Calculated properties

* layer of Ni adatoms on the Al-terminated (10-11) surface of Ni2Al3, 1.21 nm² cell: RPBE//rev-vdW-DF2 (remark: not checked against measurements) mean energy of formation per adsorbate from Ni(s) at 20.7 per nm² -0.09 eV
* adlayer of ZrCp on Al-terminated D023-ZrAl3(110), 1.47 nm² cell: optB88-vdW//rev-vdW-DF2 (remark: not checked against measurements; a forced packing, past saturation) adlayer formation energy per adsorbate at 4.8/nm², with bulk Zr, gaseous CH4 and gaseous H2 as reference states 4.42 eV, adlayer formation energy per adsorbate at 5.4/nm², with bulk Zr, gaseous CH4 and gaseous H2 as reference states 4.76 eV
* atomic Cl adsorbed on the Al/Cu-terminated (001) surface of η2-CuAl (axis setting b < c < a), 1.23 nm² cell: r2SCAN+rVV10//rev-vdW-DF2 (remark: not checked against measurements) average formation energy per adsorbate at a coverage of 0.8 nm⁻², relative to gas-phase Cl2 -2.80 eV, average formation energy per adsorbate at a coverage of 4.1 nm⁻², relative to gas-phase Cl2 -2.64 eV, average formation energy per adsorbate at a coverage of 5.7 nm⁻², relative to gas-phase Cl2 -2.51 eV